Simulation summary

- Ti2N [P42/mnm, #136], bound O–vacancy pair, with the vacancy on the N site,, O next to 6 Ti, including the vacancy's formation, O taken from H2O with release of H2, removed N referred to the pure element: r2SCAN+rVV10 on rescaled r2SCAN geometries (remark: not checked against measurements) E_sol (no ZPE) 1.01 eV, dissolution energy with r2SCAN zero-point correction 0.79 eV
- TiC [Fm-3m], Mg on Ti's site: PBEsol on r2SCAN geometries (remark: not checked against measurements) E_sol(Mg), μ_Mg = E_bulk(Mg), μ_Ti = E_bulk(Ti) 4.84 eV
- TiSi2 [Fddd, #70], bound O–vacancy pair, with the vacancy on the Ti site,, O next to 2 Si, including the vacancy's formation, O taken from H2O with release of H2, removed Ti referred to the pure element: r2SCAN+rVV10 on rescaled r2SCAN geometries (remark: not checked against measurements) E_sol (no ZPE) 3.99 eV, dissolution energy with r2SCAN zero-point correction 3.76 eV
- SiO2 glass of ordinary density modelled by the bond-switching method, one N2 molecule, at one cell's lowest site, centred 3.13 Å from the nearest atom of the undisturbed glass, closest contact N to O 3.05 Å: rev-vdW-DF2 on r2SCAN+rVV10 geometries (remark: not checked against measurements; the glass is a bond-switching model) solution energy E_sol (gas-phase reference, negative = bound) -0.25 eV
- interstitial metal atom, Rh, in a-SiN:H with hydrogen concentration of 20 at.%, charge 0, mean over cells' lowest sites: r2SCAN+rVV10 on r2SCAN geometries (remark: not checked against measurements; the glass is a bond-switching model; the glass settled further in some cells; the guest binds to a flaw of the glass in some cells) solution energy relative to bulk Rh 1.60 eV, solution energy relative to a free Rh atom -4.19 eV
- Os [P63/mmc], W on Os's site: PBEsol on r2SCAN geometries (remark: not checked against measurements) solution energy of W relative to bulk W -0.32 eV
- Cu [Fm-3m, #225], F_i defect, most stable site, F taken from HF with release of H2: RPBE on rescaled r2SCAN geometries (remark: not checked against measurements) E_sol (no ZPE) 3.11 eV, dissolution energy with r2SCAN zero-point correction 3.08 eV
- Al3Sc [Pm-3m], O trapped at a vacancy of Sc, O next to 3 Al, including the vacancy's formation, O taken from H2O with release of H2, removed Sc referred to the pure element: r2SCAN+rVV10 on rescaled r2SCAN geometries (remark: not checked against measurements) E_sol (no ZPE) 1.65 eV, dissolution energy with r2SCAN zero-point correction 1.44 eV
- TiAl3 [I4/mmm, #139], Zn_Al defect, the lowest of the inequivalent sites, rich limits set by the pure elements or spontaneous vacancies, ignoring other compounds: RPBE on r2SCAN geometries (remark: not checked against measurements) heat of solution of bulk zinc at the Ti-rich limit -0.02 eV, heat of solution of bulk zinc at the Al-rich limit 0.50 eV
- organosilicate glass (SiCOH) with two methyl groups to three Si (modelled as Si27C18O45H54), one HCl molecule, at one cell's lowest site, centred 3.13 Å from the nearest atom of the undisturbed glass, closest contact H to O 1.93 Å: PBE0-D3(BJ) on r2SCAN+rVV10 geometries (remark: not checked against measurements; the glass is a bond-switching model) solution energy E_sol (gas-phase reference, negative = bound) -0.42 eV
- fluorosilicate glass (SiOF) with 7% F (modelled as Si36F8O68), one NH3 molecule, at one cell's lowest site, centred 2.32 Å from the nearest atom of the undisturbed glass, closest contact H to F 2.00 Å: PBE0-D3(BJ) on r2SCAN+rVV10 geometries (remark: not checked against measurements; the glass is a bond-switching model) solution energy E_sol (gas-phase reference, negative = bound) -0.57 eV
- W [Pm-3n, #223], bound vacancy–hydrogen pair, the lowest of the inequivalent W sites, H next to 4 W, including the vacancy's formation, H taken from H2 gas: r2SCAN (remark: not checked against measurements) E_sol (no ZPE) 3.39 eV, solution energy E_sol including zero-point energy 3.41 eV
- RuAl [Pm-3m, #221], He_i defect, most stable site, He next to 2 Ru and 4 Al, He taken from He gas: r2SCAN (remark: not checked against measurements) E_sol (no ZPE) 4.65 eV, solution energy E_sol including zero-point energy 4.74 eV
- amorphous Si-O-C network in which 9% of the atoms are C and none are H (model stoichiometry Si42C10O64), one triplet O2 molecule, at one cell's lowest site, centred 3.08 Å from the nearest atom of the undisturbed glass, closest contact O to O 3.02 Å: r2SCAN+rVV10 (remark: not checked against measurements; the glass is a bond-switching model; the search can miss sites where the gas takes an electron or reacts) solution energy E_sol (gas-phase reference, negative = bound) -0.28 eV, zero-point energy correction to the solution energy 0.02 eV
- NbC [Fm-3m], Co on C's site, rich limits set by the pure elements or spontaneous vacancies, ignoring other compounds: r2SCAN (remark: not checked against measurements) heat of solution of bulk cobalt at the Nb-rich limit 2.73 eV, heat of solution of bulk cobalt at the C-rich limit 2.79 eV
- CuAl2 [I4/mcm, #140], Ga_Cu defect: optB86b-vdW on r2SCAN geometries (remark: not checked against measurements) E_sol(Ga), μ_Ga = E_bulk(Ga), μ_Cu = E_bulk(Cu) 0.67 eV
- ZrN [Fm-3m, #225], Ag_i defect: RPBE on r2SCAN geometries (remark: not checked against measurements; it pushes an atom of N off its site) solution energy of Ag relative to bulk Ag 9.91 eV
- TaSi2 [P6222], Cu on Si's site, rich limits set by the pure elements or spontaneous vacancies, ignoring other compounds: PBEsol on r2SCAN geometries (remark: not checked against measurements) heat of solution of bulk copper at the Ta-rich limit 0.05 eV, heat of solution of bulk copper at the Si-rich limit 0.92 eV
- Ta2C [P-3m1, #164], Ni_Ta defect, rich limits set by the pure elements or spontaneous vacancies, ignoring other compounds: optB86b-vdW on r2SCAN geometries (remark: not checked against measurements) heat of solution of bulk nickel at the Ta-rich limit 2.73 eV, heat of solution of bulk nickel at the C-rich limit 1.73 eV
- TiN [Fm-3m, #225], Ru_Ti defect: RPBE on r2SCAN geometries (remark: not checked against measurements) E_sol(Ru), μ_Ru = E_bulk(Ru), μ_Ti = E_bulk(Ti) 4.77 eV
- amorphous hydrogenated silicon carbonitride (a-SiCN:H) containing 21 at.% hydrogen (Si46N32C26H28 model), one NO molecule, at one cell's lowest site, centred 2.41 Å from the nearest atom of the undisturbed glass, closest contact O to H 2.35 Å: rev-vdW-DF2 on r2SCAN+rVV10 geometries (remark: not checked against measurements; the glass is a bond-switching model; the search can miss sites where the gas takes an electron or reacts; for the intact gas, which may also react with the glass) solution energy E_sol (gas-phase reference, negative = bound) -0.35 eV
- extra Cu atom in amorphous SiOₓ with x = 1.75, charge 0, mean over cells' lowest sites: HSE06 on r2SCAN geometries (remark: not checked against measurements; the glass is a bond-switching model) solution energy relative to a free Cu atom -0.05 eV
- extra La atom in PSG with P:Si = 1:8, charge +1, Fermi level at mid-gap, mean over cells' lowest sites: DD-PBE0 on r2SCAN geometries (remark: not checked against measurements; the glass is a bond-switching model) solution energy relative to a free La atom -7.26 eV
- CH2-bridged OSG (SiCOH) with CH2 at 25% of the bridging sites (modeled as Si32C16O48H32), one HCl molecule, at one cell's lowest site, centred 3.13 Å from the nearest atom of the undisturbed glass, closest contact H to O 1.82 Å: PBE0-D3(BJ) on r2SCAN+rVV10 geometries (remark: not checked against measurements; the glass is a bond-switching model) solution energy E_sol (gas-phase reference, negative = bound) -0.50 eV